Calculated properties

formula & space group & method & static refractive index n(0) & high-frequency dielectric constant & n(589 nm) & Δn (long-wavelength limit) & birefringence at a wavelength of 589 nm & Abbe coefficient \\
\hline
Na3AgS2 & Ibam & r2SCAN shifted to the HSE06 gap & 1.98 & 3.92 & 2.07 & 0.058 & 0.060 & 15 \\